{"formula": "a-HfO2/a-InGaZn4O7 stack", "case": "O atom (bonded to 1 H at 0.98 Å, 2 Zn at 1.96 to 2.05 Å and 1 Hf at 2.31 Å; bonded to the added H; 0.8 Å into the amorphous InGaZn4O7 from the interface) at an O vacancy with added 2 H (charge +4; 0.5 Å into the amorphous InGaZn4O7 from the interface) in a stack", "xc": "PBEsol ΔSCF on HSE06 geometries", "remark": "atoms' shifts narrowly missed their lab check; one small model of the interface; includes a wider rearrangement of the stack; an unsure alignment; atoms move off their sites; the passivant doesn't stay bonded at the defect; the defect has rebonded away from its first site", "core-level O 1s binding-energy shift (relative to the same atom without the defect) [eV]": 2.27, "initial-state part of the O 1s shift (relative to the same atom without the defect) [eV]": 1.68, "final-state (screening) part of the O 1s shift (relative to the same atom without the defect) [eV]": 0.59}
{"formula": "O vacancy with added H and F near the interface of monoclinic HfO2(001) on amorphous SiO2", "case": "m-HfO2 side of interface 1, defect-interface separation 0.2 Å", "xc": "DFT-r2SCAN", "remark": "one site in one model; a metastable level in HSE06; the same calculation in HSE06 missed its lab check", "transition level above valence band of monoclinic HfO2 (+1/0) [eV]": 0.85}
{"formula": "diffusion of the interstitial F in bulk C54 TiSi2", "xc": "DFT-r2SCAN", "remark": "this method missed its lab check; some host atoms leave their sites in the lowest form", "migration barrier [eV]": 0.35}
{"formula": "near-surface H diffusion into the Al-terminated Al3Ti(110) slab", "case": "weakest-bound H adatom, 10.0/nm² coverage (7 per cell), rest still adsorbed on the surface, transfer from the most stable surface site to the most stable site at most 2.15 Å deep, no tunneling correction", "xc": "rev-vdW-DF2 + harmonic transition-state theory", "remark": "not checked against measurements", "log10 of the rate constant in s⁻¹ (200 °C)": 8.3, "log10 of the rate constant in s⁻¹ (300 °C)": 9.1, "log10 of the rate constant in s⁻¹ (400 °C)": 9.7}